Calculated properties

At the r2SCAN level, SmNi2Sb2 in P4/nmm, No. 129 shows a density of 8.71 g/cm³, a formation energy ΔEcp relative to the most competing phases of 28 meV/atom and a D(EF) of 0.39 per eV per atom.
At the r2SCAN level, Ba2AuH2 in I4/mmm, No. 139 shows a volume per atom of 25 A^3/atom.
At the r2SCAN+rVV10 level, GaAlF6 in C2/m, No. 12 shows a density of 3.48 g/cm³, a formation energy ΔEcp relative to the most competing phases of 24 meV/atom and an atomization energy per atom of 4.91 eV per atom.
According to HSE06, YPaPoO6 in C2/m has a theoretical Eg^dir of 4.18 eV.
According to a calculation of effective masses (r2SCAN on HSE06+D3's structure, without spin-orbit coupling), SnS in Pnma, No. 62 has an average hole effective mass of 0.31 m_e, an electron effective mass for density of states calculations of 0.49 m_e, a lightest principal electron mass of 0.14 m_e, an electron effective mass in the heaviest direction of 0.56 m_e, an interband spacing to the next-higher band at the electron band edge of 0.87 eV and a valence-band DOS effective mass of 0.70 m_e. In the lab, it shows a hole mass of 0.95 m_e (orthorhombic, density-of-states) and an electron mass of 0.45 m_e (density-of-states, approximate).
According to PET-OMat, LiHoThMg in F-43m, No. 216 has a MLIP-predicted thermal pressure coefficient αK_T at 300 K of 1.63 MPa/K.
According to r2SCAN, NiPdSb2 in P-3m1, No. 164 has a net magnetization of 0.0 μ_B/atom.
According to r2SCAN, NbBeGa2 in I4/mmm, No. 139 has a volume per atom of 14 A^3/atom.